Computed values

According to PET-MAD-S 1.6 (machine-learned potential), monoclinic Cd2Zn2STe2Se (space group Pm) has a volume of 27.7 Å³ per atom.
At the vdW-DF-cx level, Ca2TiO4 (space group Pbam) shows a volume of 12.0 Å³ per atom.